polar Pca2₁ phase of Hf0.5Zr0.5O2 with 6.25 cat.% Y and 6.25 cat.% Ta, (001) epitaxial film, biaxial strain of +2%, alloy modelled by one Hf14Zr14Y2Ta2O64 SQS, spatially uniform switching via a tetragonal structure by LDA (remark: not checked against measurements; the tetragonal structure is no minimum here, so the path may pass by others) → energy of the reversed state relative to the start, with the dopants left in place -4.1 meV per formula unit, spontaneous polarization (half the charge switched along c) 49.6 μC/cm²
wurtzite AlN with Ca on 8.33% of the cation sites and Hf on 8.33% of the cation sites, (0001) film at 0% biaxial strain, one quasi-random Al40Ca4Hf4N48 cell, uniform polarization reversal through the layered hexagonal structure by r2SCAN+rVV10 (remark: not checked against measurements) → switching barrier 364.3 meV per formula unit, energy of the reversed state relative to the start, with the dopants left in place 16.0 meV per formula unit, spontaneous polarization (half the charge switched along c) 122.7 μC/cm²
amorphous In-Ga oxide (In:Ga = 1:2), O atom (neighbours Ga at 1.84 Å (which has 4 O), Ga at 1.90 Å (4 O), Ga at 1.93 Å (4 O); 3.87 Å from the defect) at an O vacancy (charge +2; the missing O was bonded to 2 In and 1 Ga; nearest metals Ga at 2.2 Å, In at 2.5 Å, Ga at 2.5 Å, In at 2.9 Å and In at 3.5 Å) by r²SCAN (remark: such values missed their lab check; a learned potential made the glass) → quadrupole coupling C_Q of ¹⁷O 6.01 MHz, field-gradient asymmetry η 0.25
gaseous RhCp(vtms), name: (cyclopentadienyl)(vinyltrimethylsilane)rhodium by B2GP-PLYP-D3(BJ)//ωB97X-D3(BJ) (remark: not checked against measurements) → vertical ionization energy 6.62 eV, adiabatic ionization energy 6.38 eV, adiabatic electron affinity (the anion is rearranged) 0.88 eV, anion vertical detachment energy (the anion is rearranged) 1.70 eV
Cl-covered Ge(111), reaction PH3(g) + Cl* → PH2* + HCl(g) (exchange with a surface group; the two bonds swap partners) at a surface Ge atom, 1.25 nm² cell by HSE06-D3(BJ)//r2SCAN+rVV10 with a ωB97M-V cluster correction (remark: not checked against measurements; a higher saddle may lie on the way; the saddle covers only a later part of the step; the saddle covers only part of the step) → reverse barrier (from the adsorbed products) 1.51 eV
InAs (F-43m) with Sn replacing 3.12% of the As atoms (5.6×10²⁰ cm⁻³), periodic impurity array (q = 0), undoped r2SCAN+rVV10 latt. params., w/o SOC by HSE06 on r2SCAN geometries (remark: not checked against measurements) → spectral weight kept by the unfolded band (at the Fermi surface) 64 %, share of the band on Sn (at the Fermi surface) 15 %, share of the band on the replaced atom before doping (at the Fermi surface) 2.3 %
gaseous Mg(OH)(acac), name: (acetylacetonato)(hydroxo)magnesium by binary-encounter-Bethe (BEB) theory on Hartree-Fock orbitals with an ωB97M-V threshold (remark: not checked against measurements) → electron energy at the peak of the ionization cross section 84 eV
amorphous In-Ga-Zn-O (In:Ga:Zn = 1:3:6), O atom (neighbours Ga at 1.84 Å (which has 3 O), Zn at 1.94 Å (4 O), In at 2.08 Å (5 O); 2.92 Å from the defect) at an O vacancy holding one H (charge 0; as H on metal; the missing O was bonded to 2 Ga and 1 Zn; nearest metals Ga at 1.7 Å, Zn at 2.0 Å, Ga at 2.3 Å, Zn at 3.2 Å and Ga at 3.3 Å) by LAK on r2SCAN geometries (remark: not checked against measurements; a learned potential made the glass; this form is never the stable one in HSE06) → isotropic ¹⁷O hyperfine coupling -38.8 MHz, principal ¹⁷O hyperfine value (smallest in size) -22.3 MHz, principal ¹⁷O hyperfine value (middle in size) -22.9 MHz, principal ¹⁷O hyperfine value (largest in size) -71.3 MHz
4H-SiC(0001) with each top Si singly capped by H, 12.2 H per nm² of which are replaced by I, 0.98 nm² supercell by RPBE//r2SCAN+rVV10 (remark: a rebuilt layer, which a real surface needn't reach; on the hexagonally stacked one of this polytype's two terraces; r2SCAN+rVV10 missed its lab check on level shifts) → shift of the vacuum level from the unmodified surface (against the potential deep in the slab) 0.77 eV
orthorhombic iridium monosilicide (space group No. 62), substitutional manganese impurity at the iridium site (Mn_Ir) by RPBE on r2SCAN geometries (remark: not checked against measurements) → solution energy (against bulk Mn and bulk Ir) 0.47 eV
gaseous W(CO)4(py), name: tetracarbonyl(pyridine)tungsten by B2GP-PLYP-D3(BJ)//ωB97X-D3(BJ) (remark: not checked against measurements) → vertical ionization energy 7.36 eV, adiabatic ionization energy 7.18 eV, vertical electron affinity 1.17 eV, adiabatic electron affinity 1.48 eV, anion vertical detachment energy 1.65 eV
amorphous Ga-Zn-O with Ga:Zn = 1:1, O atom (bonded to 2 Ga and 1 Zn; 3.18 Å from the defect) at an O vacancy (charge 0; the missing O was bonded to 2 Ga and 1 Zn; nearest metals Ga at 1.7 Å, Zn at 1.9 Å, Ga at 2.9 Å, Ga at 3.0 Å and Ga at 3.6 Å) by r²SCAN (remark: not checked against measurements; a learned potential made the glass; includes a lasting rearrangement of the glass; with the core hole its sign may differ) → initial-state O 1s binding-energy shift (relative to its element's mean in the defect-free film) -0.40 eV, initial-state O 1s binding-energy shift (relative to the same atom without the defect) -0.26 eV
rutile tin dioxide, substitutional zinc impurity at the tin site complexed with a substitutional nitrogen impurity at the oxygen site (Zn_Sn–N_O), charge +3, C1 symmetry, local vibrational mode: the 2nd highest of 3, an asymmetric O-N-O stretch by r²SCAN (remark: its lab check passed, but had no case like this) → harmonic wavenumber 1154 cm-1, harmonic wavenumber (¹⁵N in place of ¹⁴N at the defect's N) 1129 cm-1, harmonic wavenumber (¹⁸O in place of ¹⁶O at an O 1.27 Å from the defect's N) 1139 cm-1
gas-phase silylation reaction MoO2I2 + Si2Cl6 → MoO2(SiCl3)I + SiCl3I by transition-state theory with Eckart tunneling on PBE0-D3(BJ)//ωB97X-D3(BJ) (remark: not checked against measurements; a lower saddle may exist) → log10 of the rate constant in cm³ molecule⁻¹ s⁻¹ (100 °C, high-pressure limit) -47.5, log10 of the rate constant in cm³ molecule⁻¹ s⁻¹ (200 °C, high-pressure limit) -40.9, log10 of the rate constant in cm³ molecule⁻¹ s⁻¹ (300 °C, high-pressure limit) -36.6, log10 of the rate constant in cm³ molecule⁻¹ s⁻¹ (400 °C, high-pressure limit) -33.5
gaseous InMe2(CF3), name: dimethyl(trifluoromethyl)indium by binary-encounter-Bethe (BEB) theory on G0W0 levels//ωB97X-D3(BJ) (remark: not checked against measurements) → total electron-impact ionization cross section at 12 eV 0.411 Å², total electron-impact ionization cross section at 15 eV 1.31 Å², total electron-impact ionization cross section at 20 eV 4.20 Å², total electron-impact ionization cross section at 30 eV 9.02 Å², total electron-impact ionization cross section at 50 eV 13.7 Å², total electron-impact ionization cross section at 70 eV 15.3 Å²
β-Ga2O3 (space group C2/m), Fe on Ga's site next to N on O's site, charge +1, spin 5/2, on the Ga site with 6 O at a mean 2.00 Å and the O site with 3 Ga at a mean 1.87 Å, about Cs symmetry, nucleus: Fe with 5 O at 1.94 to 2.13 Å and 1 N at 2.09 Å, part of the defect and with the most spin by DD-PBE0 on HSE06 geometries → net spin on the atom (in its Voronoi cell) 4.288 electrons